Computed values

Si: the Si(001) surface with 1 Cl, 1 F and 2 H added, structure 48e024 by PBEsol -> energy from the start -2.58 eV
HfO2: polar orthorhombic HfO2 with 1 La and 2 O added, and 1 Hf removed, in charge state −1, structure efe20f by PBEsol -> energy from the start 0.25 eV